Calculated properties

hexagonal Ge2Bi2Te5 was studied in DFT (PBEsol), where its calculated smallest direct gap equals 0.616 eV. Within DFT (r2SCAN), scheelite-type YVO4 in I41/a (-1.2% biaxial strain in the (100) plane) is found to have a calculated smallest direct gap of 3.080 eV. In the lab, unstrained YVO4 (I41/amd) shows a band gap of 3.7 eV (phosphor host, Eu activated). Within hybrid DFT (HSE06), SnSe in P21/m is found to have a calculated smallest direct gap of 1.037 eV and a hole mass (harmonic mean over directions) of 0.146 m_e. As measured, SnSe (Pnma) has a smallest direct gap of 1.3 eV. As measured, SnSe (orthorhombic, Pnma) has a hole mass of 0.15 m_e (density-of-states). Within DD-RSH-CAM, SbSeBr in P3m1 is found to have a calculated smallest direct gap of 1.510 eV and a median energy of the optical transitions of 4.246 eV. An isolated sheet of Cs2O was studied in hybrid DFT (HSE06), where its calculated smallest direct gap equals 1.770 eV. W2SSe2Te in P3m1 (+0.8% biaxial strain in the (0001) plane) was studied in HSE06+D3, where its calculated smallest direct gap equals 1.162 eV, its energy relative to the unstrained cell equals 1.799 meV/atom and its mean in-plane stress, positive in tension equals 1.863 GPa. Pb2ZrO4 in I4/mmm (at 12 GPa) was studied in hybrid DFT (HSE06), where its calculated smallest direct gap equals 2.754 eV. LuAgMo2O8 in P-3m1 (at 5 GPa) was studied in OFR2, where its calculated smallest direct gap equals 3.204 eV. Measurements on LuAgMo2O8 (scheelite-type, I41/a) at ambient pressure find a band gap of 3.08 eV. BiSbTe3 in R3m was studied in HISS+SOC, where its calculated smallest direct gap equals 0.242 eV. Y2C3N6 in R-3c (+3.6% biaxial strain in the (0001) plane) was studied in DD-r2SCANH, where its calculated smallest direct gap equals 6.393 eV. Hg2ZnSSe2 in Cmc21 was studied in GW (G0W0@r2SCAN), where its calculated smallest direct gap equals 0.535 eV. Within DFT (r2SCAN), MgPb4S5 in R-3m is found to have a calculated smallest direct gap of 0.933 eV.